DFT results

With DD-r²SCAN, we obtain for Tc on Hf's site in monoclinic HfO2 (P21/c) (net spin 3 μB at charge 0 and 2 μB at charge -1) (remark: such values missed their lab check) a vertical emission energy if radiative (electron capture at charge 0) of 1.28 eV and a vertical photoionization energy (electron release from charge -1) of 3.06 eV.